Cs2K2GaI5 (C2, monoclinic) | r²SCAN | relative permittivity εr (electronic contribution, averaged over directions): 3.069 | static refractive index n(0) averaged over directions: 1.752
LiYPdSi (F-43m, cubic) | PBEsol (remark: doubtful) | relative permittivity εr (electronic contribution, averaged over directions): 19.93 | static refractive index n(0) averaged over directions: 4.464
BaSrAuAs (F-43m, cubic) | EV93 (remark: doubtful) | relative permittivity εr (electronic contribution, averaged over directions): 17.55 | static refractive index n(0) averaged over directions: 4.189
SiO2 (silicon dioxide) (P1, triclinic) | N12 | relative permittivity εr (electronic contribution, averaged over directions): 1.986 | static refractive index n(0) averaged over directions: 1.409 [experiment: SiO2 (amorphous): electronic permittivity = 2.1, refractive index = 1.458 (fibre core)]
K2HfCl2I4 (C2/m, monoclinic) | PBEsol | relative permittivity εr (electronic contribution, averaged over directions): 4.006 | static refractive index n(0) averaged over directions: 2.002
CsCuC2 (P4/mmm, tetragonal), same cell size and shape as RbCuC2 | PBEsol (remark: doubtful) | relative permittivity εr (electronic contribution, averaged over directions): 4.199 | static refractive index n(0) averaged over directions: 2.049
CsRbTl2Hg2S4 (P2, monoclinic), (001) biaxial strain, ε = +0.5% | PBEsol | relative permittivity εr (electronic contribution, averaged over directions): 5.308 | static refractive index n(0) averaged over directions: 2.304
BaBiBS4 (C2/m, monoclinic) | r²SCAN | relative permittivity εr (electronic contribution, averaged over directions): 5.806 | static refractive index n(0) averaged over directions: 2.409
ordered NaBr0.75I0.25 (I-42m, tetragonal) | r²SCAN | relative permittivity εr (electronic contribution, averaged over directions): 2.322 | static refractive index n(0) averaged over directions: 1.524 | optical anisotropy Δn (ne − no): 0.000
LiNbO3-type zinc metagermanate (R3c, rhombohedral) | LDA | relative permittivity εr (electronic contribution, averaged over directions): 4.696 | static refractive index n(0) averaged over directions: 2.167 | optical anisotropy Δn (ne − no): -0.018
zincblende beryllium telluride, strained +4.5% in shear between [110] and [001] | r2SCAN+D3(BJ)-ATM | relative permittivity εr (electronic contribution, averaged over directions): 6.897 | static refractive index n(0) averaged over directions: 2.626 [experiment: unstrained BeTe (F-43m): refractive index = 2.65 (at 589 nm); unstrained BeTe (zinc blende, F-43m): electronic permittivity = 7 (298 K, infrared reflection)]
Au2AlGaSSe3 (P1) | PBEsol (remark: doubtful) | relative permittivity εr (electronic contribution, averaged over directions): 9.776 | static refractive index n(0) averaged over directions: 3.127
MgCd4S2Se3 (R3m) | r2SCAN+D4 (remark: doubtful) | relative permittivity εr (electronic contribution, averaged over directions): 5.662 | static refractive index n(0) averaged over directions: 2.379
CsAuTeSe2 (C2/c, monoclinic) | r²SCAN | relative permittivity εr (electronic contribution, averaged over directions): 6.216 | static refractive index n(0) averaged over directions: 2.493
NaCaAs (F-43m) | r²SCAN | relative permittivity εr (electronic contribution, averaged over directions): 5.714 | static refractive index n(0) averaged over directions: 2.390 | optical anisotropy Δn (ne − no): 0.000
Zn4SSe2Te (Amm2, orthorhombic) | PBEsol (remark: doubtful) | relative permittivity εr (electronic contribution, averaged over directions): 7.719 | static refractive index n(0) averaged over directions: 2.778